Computed values

Within DFT-LDA, CH$_6$BF$_4$N$_3$ [R3m, no. 160] (pressure: 3 GPa) is found to have an effective mass of electrons of 1.96 m_e.